compound & space group & case & theory & result \\
\hline
GeSi$_2$N$_4$ & Pm & +1.6% biaxial strain in the (001) plane, other dimensions held & DFT (PBE) & ⟨d$_{NN}$⟩ 1.779 Å; shortest Si nearest-neighbour distance 1.737 Å; largest Si–ligand distance in the first coordination shell 1.808 Å \\
La-123 (Ba$_2$LaCu$_3$O$_7$) & - & +3% biaxial strain in the (001) plane, other dimensions held & DFT (PBE) & ⟨d$_{NN}$⟩ 2.177 Å; shortest Cu nearest-neighbour distance 1.875 Å; largest Cu–ligand distance in the first coordination shell 2.235 Å \\
YGaInN$_3$ & P3m1 & on the lattice of YScInN3 & DFT (PBEsol) & ⟨d$_{NN}$⟩ 2.301 Å; mean distance d$_{avg}$ of the 6 nearest atoms from the Ga site 2.253 Å \\
WTiTe$_4$ & - & 2D slab & DFT (PBE) & ⟨d$_{NN}$⟩ 2.754 Å; vertical distance between the top and bottom atoms 3.698 Å; unit-cell edge length a 3.609 Å; unit-cell parameter b 6.324 Å; mean distance d$_{avg}$ of the 6 nearest atoms from the Ti site 2.786 Å \\
CoNiGeSi & Pm & +4.5% shear strain between [001] and [010] & DFT (PBEsol) & ⟨d$_{NN}$⟩ 2.280 Å; shortest Si nearest-neighbour distance 2.239 Å; largest Si–ligand distance in the first coordination shell 2.830 Å \\
Pt$_{10}$AuAlP$_2$ & Pmmm & +2.25% biaxial strain in the (001) plane, other dimensions held & DFT (PBE) & ⟨d$_{NN}$⟩ 2.544 Å; shortest Au nearest-neighbour distance 2.922 Å; largest Au–ligand distance in the first coordination shell 2.959 Å \\
BaPI & Cc & +2.4% biaxial strain in the (010) plane, other dimensions held & DFT (PBE) & ⟨d$_{NN}$⟩ 2.894 Å; shortest I nearest-neighbour distance 2.636 Å; largest I–ligand distance in the first coordination shell 2.636 Å \\
TiMoN2 & P63/mmc & -3% biaxial strain in the (0001) plane, other dimensions held & DFT (PBE) & ⟨d$_{NN}$⟩ 2.115 Å; shortest N nearest-neighbour distance 2.103 Å; largest N–ligand distance in the first coordination shell 2.149 Å \\
ScB$_6$N$_7$ & Fmm2 & on the lattice of AlB6N7 & r2SCAN+D3(BJ) & ⟨d$_{NN}$⟩ 1.446 Å; mean distance d$_{avg}$ of the 3 nearest atoms from the Sc site 1.907 Å \\
MoSTe & - & 2D slab & r2SCAN meta-GGA & ⟨d$_{NN}$⟩ 2.527 Å; vertical distance between the top and bottom atoms 3.422 Å; unit-cell edge length a 3.342 Å; mean distance d$_{avg}$ of the 3 nearest atoms from the Mo site 2.407 Å \\
SrLa$_2$HfO$_6$ & P2$_1$/c & +2.4% shear strain between [001] and [010] & DFT-LDA & ⟨d$_{NN}$⟩ 2.149 Å; shortest Hf nearest-neighbour distance 2.036 Å; largest Hf–ligand distance in the first coordination shell 2.095 Å \\
LuPO$_4$ & I4$_1$/amd & on the lattice of LaPO4 & DFT (PBE) & ⟨d$_{NN}$⟩ 1.735 Å; mean distance d$_{avg}$ of the 8 nearest atoms from the Lu site 2.484 Å \\
ZrSiC$_2$ & P3m1 & on the lattice of NbSiC2 & DFT (PBEsol) & ⟨d$_{NN}$⟩ 1.938 Å; mean distance d$_{avg}$ of the 4 nearest atoms from the Zr site 2.088 Å \\
La$_3$Ti$_2$AlO$_9$ & P4/mmm & +2% biaxial strain in the (100) plane, other dimensions held & r2SCAN meta-GGA & ⟨d$_{NN}$⟩ 2.102 Å; shortest O nearest-neighbour distance 1.880 Å; largest O–ligand distance in the first coordination shell 2.073 Å \\
MoS2 & - & sheet, on the lattice of MoSe2 & DFT (PBEsol) & ⟨d$_{NN}$⟩ 2.421 Å; vertical distance between the top and bottom atoms 3.037 Å; mean distance d$_{avg}$ of the 3 nearest atoms from the S site 2.421 Å \\
SrIn$_2$S$_4$ & Cccm & +1.5% shear strain between [010] and [100] & DFT (PBE) & ⟨d$_{NN}$⟩ 2.568 Å; shortest S nearest-neighbour distance 2.456 Å; largest S–ligand distance in the first coordination shell 2.577 Å \\